Simulation summary

1. Mo2 S1 Se2 Te1 [R3m], under biaxial strain of +2.4% in the (0001) plane: r2SCAN+D3(BJ) strain along the (0001) plane normal -1.420 %
2. Hg1 Mg1 S2 [R-3m], under biaxial strain of +0.5% in the (0001) plane: r2SCAN meta-GGA strain along the (0001) plane normal -0.150 %
3. Zn6S3Se2Te [P3m1], +0.75% biaxial strain in the (0001) plane: HSE06 hybrid DFT strain along the (0001) plane normal -0.436 %
4. Ga2PbBr6 [R3], -4.5% biaxial strain in the (0001) plane: HSE06+D3 strain along the (0001) plane normal 1.607 %
5. In2Ga6Se7S [P3m1], +1% biaxial strain in the (0001) plane: r2SCAN+D3(BJ) strain along the (0001) plane normal -0.595 %
6. Si1 Sn1 [P-6m2], under biaxial strain of -2% in the (0001) plane: r2SCAN meta-GGA strain along the (0001) plane normal 0.667 %
7. Fe1 Ga2 Si1 [P6_3/mmc], under biaxial strain of -1.2% in the (0001) plane: r2SCAN meta-GGA strain along the (0001) plane normal 0.664 %
8. Cd1 Se1 Te1 Zn1 [P3m1], under biaxial strain of -1.5% in the (0001) plane: HSE06 hybrid DFT strain along the (0001) plane normal 1.000 %
9. Pb5Se4Te [R-3m], -1% biaxial strain in the (0001) plane: HSE06 hybrid DFT strain along the (0001) plane normal 0.998 %
10. Mo1 N2 [P-6m2], under biaxial strain of +1.5% in the (0001) plane: r2SCAN meta-GGA strain along the (0001) plane normal -0.554 %
11. S2 Se2 Sn1 V1 [P-3m1], under biaxial strain of +2% in the (0001) plane: rVV10 strain along the (0001) plane normal -2.349 %
12. rhombohedral LaFeO3 [R-3c], +1.2% biaxial strain in the (0001) plane: r2SCAN meta-GGA strain along the (0001) plane normal -0.846 %